Calculated properties

Formula  Functional  Remark  Result
amorphous Ge0.9La0.1O1.42N0.35 in contact with GaN  r2SCAN with hybrid band edges  a learned potential made the glass  valence band offset ΔEv (positive if lower in Ge0.9La0.1O1.42N0.35) 1.014 eV
crystalline HfWN2 gate on amorphous Al2O3, interfacial oxygen 7 nm⁻²  r2SCAN with HSE06 band edges  a learned potential made the glass; doubtful  p-type barrier height 3.052 eV
amorphous Ta0.9La0.1O2.4 in contact with GaN  r2SCAN with hybrid band edges  a learned potential made the glass  valence band offset ΔEv (positive if lower in Ta0.9La0.1O2.4) 1.131 eV
crystalline Sc gate on amorphous ZrO2, interfacial oxygen 2 nm⁻²  r2SCAN with HSE06 band edges  a learned potential made the glass; doubtful  p-type barrier height 4.365 eV